Calculated properties

We ran PET-MAD-S 1.6+D3(BJ) (machine-learned potential) on ordered In<sub>0.5</sub>Al<sub>0.5</sub>P (No. 156) (-1.5% (0001) biaxial strain) and found that its average volume per atom is 22.2 Å³ per atom.